Computed values

## N3Ta4 (I4/mmm), carbon interstitial migration, C replacing and ejecting N, fastest direction in the (001) plane, under 1 bar CH4 + 1 bar H2, assuming dilute solution and no compound
r2SCAN + harmonic transition-state theory results
remark: not checked against measurements; a lower path may have been missed
log10 of the permeability in atoms/(m s) (100 °C): -36.9

## a-In-Zn-O (cation ratio In:Zn = 1:2), O atom (bonded to 4 Zn; 3.21 Å from the defect) at interstitial H (charge +1; as a hydroxyl; nearest metals Zn at 2.3 Å, Zn at 2.5 Å, Zn at 2.5 Å, In at 2.6 Å and Zn at 2.7 Å)
HSE06 on r2SCAN geometries results
remark: such values missed their lab check; a learned potential made the glass
quadrupole coupling C_Q of ¹⁷O: 2.25 MHz

## (110)-oriented InP with a clean surface, etch step CH2F2(g) → CH2F (on 1 P) + F (on 1 In) (CH2F2 breaking its C-F bond), cell area 1.47 nm²
RPBE//r2SCAN+rVV10 results
remark: not checked against measurements
adsorption energy before reaction (negative if bound): 0.04 eV
reaction energy (from the separated reactants to the product): -0.56 eV

## Si on C's site near the interface of SiO2 on 4H-SiC(11-20), 6.8 Å into the 4H-SiC from interface 1, at a site bonded to 4 Si, Fermi level at the VBM of 4H-SiC, against Si and graphite
hybrid DFT (HSE06) results
remark: one site in one model; not checked against measurements
formation energy (charge +2): 4.08 eV
formation energy (charge +1): 3.86 eV
formation energy (charge 0): 4.12 eV

## monoclinic hafnium oxide (P2_1/c), V_O–W_Hf center, at the O site with 3 Hf neighbors (average distance 2.08 Å), spin moment 1 μB in the +3 charge state and 2 μB in the +2 charge state
DD-r2SCAN results
remark: the spin is unsure; the pair isn't bound at some charges
mass-weighted displacement ΔQ between the charge states (+3/+2): 2.17 amu^½ Å
largest displacement of an atom between the charge states (+3/+2): 0.14 Å

## single Se atom on free-standing h-BN (monolayer), four-atom vacancy of one N and its three neighbours, 6 rim–H terminations, at the transition state for permeation
r2SCAN+rVV10 results
net spin moment: 0.00 μB

## reaction Ti(N(CH3)2)2Cl2* + H* → Ti(N(CH3)2)Cl2* + HN(CH3)2* on Si-terminated C54-TiSi2(111) precovered with 13.9 H per nm², A = 1.36 nm²
RPBE//rev-vdW-DF2 results
remark: the surface itself rearranges; the layer rearranges into a higher form than its reference, and a lower one may exist; may include a further rebuilding of the surface; the barrier may be too low, as DFT didn't follow the whole path; DFT didn't follow the whole path
activation barrier from the separately adsorbed reactants: 2.24 eV

## HfZrO4 (Pc), Y on Hf's site next to a vacancy of O, polar orthorhombic phase, Hf and Zr in alternate (001) planes, charge 0, spin 1/2, on the O site with 2 Hf and 1 Zr at a mean 2.11 Å, about C1 symmetry, nucleus: O with 2 Hf at 2.08 to 2.34 Å and 2 Zr at 2.17 to 2.22 Å, 2.22 Å from the atom with the most spin
DD-PBE0 on HSE06 geometries results
isotropic ¹⁷O hyperfine coupling a: -12.8 MHz
axial ¹⁷O hyperfine coupling b (A∥ = a + 2b): -4.43 MHz
net spin on the atom (in its Voronoi cell): 0.071 electrons